First-principles data

With r2SCAN+rVV10, we obtain for AlCaIrSr (space group R3m) a minimum Ir–Al interatomic distance of 2.44 Å, a minimum Ca–Al interatomic distance of 3.11 Å and a minimum Sr–Ir interatomic distance of 3.27 Å.
Calculations on Ca2Cu3 (space group P-3m1) with r2SCAN+rVV10 yield a d_NN(Cu–Cu) of 2.41 Å and a minimum Ca–Cu interatomic distance of 2.81 Å.
With r2SCAN+rVV10, we obtain for Se4TiU (space group P2/m) a minimum Ti–Se interatomic distance of 2.56 Å and a minimum U–Se interatomic distance of 2.78 Å.
With r²SCAN, we obtain for O12RuY6 (space group R-3) a minimum Ru–O interatomic distance of 1.94 Å and a minimum Y–O interatomic distance of 2.18 Å.
Calculations on CuPtSr2 (space group R3m) with r2SCAN+rVV10 yield a minimum Pt–Cu interatomic distance of 2.51 Å, a minimum Sr–Cu interatomic distance of 3.16 Å and a minimum Sr–Pt interatomic distance of 3.16 Å.
Calculations on perovskite barium zirconium sulfide with r2SCAN+rVV10 yield a minimum Zr–S interatomic distance of 2.54 Å and a minimum Ba–S interatomic distance of 3.15 Å.
With r2SCAN+rVV10, we obtain for Zn2GaF8 (space group P-1) a minimum Ga–F interatomic distance of 1.86 Å and a minimum Zn–F interatomic distance of 1.87 Å.
Calculations on AgAs2In3Se2 (space group P-4m2) with r2SCAN+rVV10 yield a minimum In–As interatomic distance of 2.62 Å, a minimum In–Se interatomic distance of 2.62 Å and a minimum Ag–Se interatomic distance of 2.63 Å.
Calculations on beta-molybdenum ditelluride with r2SCAN+rVV10 yield a minimum Mo–Te interatomic distance of 2.70 Å.
Calculations on BeGeN2 (space group Pna2_1) with r²SCAN yield a minimum Be–N interatomic distance of 1.76 Å and a minimum Ge–N interatomic distance of 1.85 Å.
Calculations on Mg3O4V (space group P2/c) with r2SCAN+U yield a minimum Mg–O interatomic distance of 2.07 Å and a minimum V–O interatomic distance of 2.15 Å.
With r²SCAN, we obtain for CdMg2O3 (space group P-3m1) a minimum Mg–O interatomic distance of 2.12 Å and a minimum Cd–O interatomic distance of 2.32 Å.
With r2SCAN+rVV10, we obtain for CdGa2I6 (space group R3) a d_NN(Ga–Ga) of 2.36 Å, a minimum Ga–I interatomic distance of 2.60 Å and a minimum Cd–I interatomic distance of 3.05 Å.
Calculations on PtSnSe4 (space group P2/m) with r2SCAN+rVV10 yield a minimum Pt–Se interatomic distance of 2.53 Å and a minimum Sn–Se interatomic distance of 2.67 Å.
Calculations on C6NbTi5 (space group C2/m) with r²SCAN yield a minimum Ti–C interatomic distance of 2.16 Å and a minimum Nb–C interatomic distance of 2.19 Å.
Calculations on GaIn3P4 (space group P-43m) with r²SCAN yield a minimum Ga–P interatomic distance of 2.40 Å and a minimum In–P interatomic distance of 2.55 Å.
Calculations on Cs3PmPr2S6 (space group C2/m) with r2SCAN+rVV10 yield a minimum Pm–S interatomic distance of 2.85 Å, a minimum Pr–S interatomic distance of 2.89 Å and a minimum Cs–S interatomic distance of 3.49 Å.
With r2SCAN+rVV10, we obtain for C8H8O4Zn (space group P-1) a minimum H–C interatomic distance of 1.09 Å, a minimum C–O interatomic distance of 1.26 Å and a minimum Zn–O interatomic distance of 1.91 Å.
Calculations on Sr4PdTl3 (space group P4/mmm) with r²SCAN yield a minimum Sr–Pd interatomic distance of 3.32 Å and a minimum Sr–Tl interatomic distance of 3.48 Å.
With r²SCAN, we obtain for Ni3O16P4Sn (space group Pm) a minimum P–O interatomic distance of 1.50 Å, a minimum Ni–O interatomic distance of 1.85 Å and a minimum Sn–O interatomic distance of 2.00 Å.
Calculations on SrV2O6 (strontium metavanadate) (space group C2/c) with r²SCAN yield a minimum V–O interatomic distance of 1.64 Å and a minimum Sr–O interatomic distance of 2.44 Å.
With r²SCAN, we obtain for A15 HgZr3 a d_NN(Zr–Zr) of 2.79 Å and a minimum Zr–Hg interatomic distance of 3.12 Å.
Calculations on Br8Ga2PaPb (space group P2/m) with r2SCAN+rVV10 yield a minimum Pa–Br interatomic distance of 2.75 Å, a minimum Ga–Br interatomic distance of 2.86 Å and a minimum Pb–Br interatomic distance of 2.98 Å.
With r2SCAN+rVV10, we obtain for F8Hg2Zn (space group P-1) a minimum Zn–F interatomic distance of 1.94 Å and a minimum Hg–F interatomic distance of 2.05 Å.